- orthorhombic Th₃Co₃Sn₂Pb [Amm2]: DFT (PBEsol) E_form -0.49 eV/atom